Simulation summary

When strontium incorporated on the barium sublattice in Ba2PdCuAl6 [R-3m] (1-in-8 replacement) is calculated with HSEsol+SOC, the density of electronic states g(E) within roughly 0.4 eV on either side of the Fermi level is 0.231 states/eV per atom.
When potassium incorporated on the strontium sublattice in SrPt3P [C2/m] (1-in-6 replacement) is calculated with GGA-PBEsol, the density of electronic states g(E) within roughly 0.4 eV on either side of the Fermi level is 0.392 states/eV per atom.
When Ag5Au3Al6 [Amm2] is calculated with GGA-PBEsol, the density of electronic states g(E) within roughly 0.4 eV on either side of the Fermi level is 0.228 states/eV per atom.
When strontium incorporated on the lanthanum sublattice (3-fold site) in La7Pt2Te2 [Imm2] (1-in-21 replacement) is calculated with vdW-DF, the density of electronic states g(E) within roughly 0.4 eV on either side of the Fermi level is 1.097 states/eV per atom.
When calcium incorporated on the magnesium sublattice (next to 4 Ir, 4 Li and 6 Mg) in Li2MgIr [P-43m] (1-in-8 replacement) is calculated with GGA-PBEsol, the density of electronic states g(E) within roughly 0.4 eV on either side of the Fermi level is 0.337 states/eV per atom.
When CoFe (Pm-3m) is measured, the ordered moment is 2.9 μB (for Fe). We ran MS-PBEl on CoFe [Pm-3m] and found that its density of electronic states g(E) within roughly 0.4 eV on either side of the Fermi level is 0.551 states/eV per atom, its spin polarisation in the vicinity of the Fermi level is -51.35 % and its largest local spin magnetic moment μ_spin is 2.882 μ_B.
We ran r²SCAN on CaBSi [P-6m2] and found that its density of electronic states g(E) within roughly 0.4 eV on either side of the Fermi level is 0.291 states/eV per atom.
We ran N12 on gold incorporated on the gallium sublattice in HfCuGaAl [Pmmm] (1-in-8 replacement) and found that its density of electronic states g(E) within roughly 0.4 eV on either side of the Fermi level is 0.401 states/eV per atom.
When the neutral nickel vacancy (site 3 of 3) in Fe2CoNi5 [Pbam] (cell size N_atoms = 32) is calculated with SOGGA, the density of electronic states g(E) within roughly 0.4 eV on either side of the Fermi level is 0.854 states/eV per atom, the spin polarisation in the vicinity of the Fermi level is -53.25 %, the net spin magnetic moment per cell is 40.74 μ_B and the largest local spin magnetic moment μ_spin is 2.852 μ_B.
When tin incorporated on the aluminum sublattice (site 6 of 7) in MoAl4 [Cm] (1-in-24 replacement) is calculated with r²SCAN+D3(BJ)-ATM+SOC, the density of electronic states g(E) within roughly 0.4 eV on either side of the Fermi level is 0.276 states/eV per atom.
When CrNi3S4 [P-43m] is calculated with GGA-PBEsol, the density of electronic states g(E) within roughly 0.4 eV on either side of the Fermi level is 0.801 states/eV per atom and the largest local spin magnetic moment μ_spin is 0.007 μ_B.
When La6RhZn2 [P-62m] is calculated with vdW-DF2, the density of electronic states g(E) within roughly 0.4 eV on either side of the Fermi level is 1.313 states/eV per atom.
We ran r²SCAN on a neutral O interstitial in Sc3Pd2Ni [P4/mmm] (24-atom cell) and found that its density of electronic states g(E) within roughly 0.4 eV on either side of the Fermi level is 0.597 states/eV per atom.
When Sr2Cu4AlGe3 [P-4m2] is calculated with GGA-PBEsol, the density of electronic states g(E) within roughly 0.4 eV on either side of the Fermi level is 0.414 states/eV per atom.
We ran GGA-PBEsol on a neutral Si-on-Ga antisite in Ca2Ir2GaSi [P4mm] (24-atom cell) and found that its density of electronic states g(E) within roughly 0.4 eV on either side of the Fermi level is 0.434 states/eV per atom.
We ran SOGGA on As substituting for Sb (site 1 of 3) in hexagonal Sb2Te [P-3m1] (1 in 24) (remark: doubtful) and found that its density of electronic states g(E) within roughly 0.4 eV on either side of the Fermi level is 0.168 states/eV per atom.
We ran r²SCAN on a neutral Yb vacancy in YbP [Fm-3m] (32-atom cell) (remark: doubtful) and found that its density of electronic states g(E) within roughly 0.4 eV on either side of the Fermi level is 4.461 states/eV per atom.
When ZrNbCAs [P-3m1] is calculated with GGA-PBEsol, the density of electronic states g(E) within roughly 0.4 eV on either side of the Fermi level is 0.222 states/eV per atom.
We ran r²SCAN on In substituting for Pd in PdNiGe [P4/nmm] (12.5% In) and found that its density of electronic states g(E) within roughly 0.4 eV on either side of the Fermi level is 0.383 states/eV per atom.
When Cu substituting for Pd (site 2 of 3) in Y2Pd4GaSn3 [C222] (1 in 12) is calculated with r²SCAN, the density of electronic states g(E) within roughly 0.4 eV on either side of the Fermi level is 0.452 states/eV per atom.
We ran HSEsol on Se substituting for Te in ZrInTe [P4/nmm] (1 in 8) and found that its density of electronic states g(E) within roughly 0.4 eV on either side of the Fermi level is 0.400 states/eV per atom.
We ran HSE12s on indium incorporated on the molybdenum sublattice in WMoO4 [C2/m] (1-in-6 replacement) and found that its density of electronic states g(E) within roughly 0.4 eV on either side of the Fermi level is 0.155 states/eV per atom.
When Pd10ZnAg [C2/m] is calculated with HSE06, the density of electronic states g(E) within roughly 0.4 eV on either side of the Fermi level is 0.851 states/eV per atom, the max. Γ phonon freq. (computed cell) is 218.1 cm-1 and the ΔE_mix vs. C2/m Pd5Zn and C2/m Pd5Ag is -4.090 meV/atom.
When aluminum incorporated on the iron sublattice in cubic FeV2O4 (1-in-4 replacement) is calculated with GGA-PBEsol, the density of electronic states g(E) within roughly 0.4 eV on either side of the Fermi level is 0.760 states/eV per atom, the spin polarisation in the vicinity of the Fermi level is 76.27 %, the net spin magnetic moment per cell is 4.476 μ_B and the largest local spin magnetic moment μ_spin is 3.102 μ_B.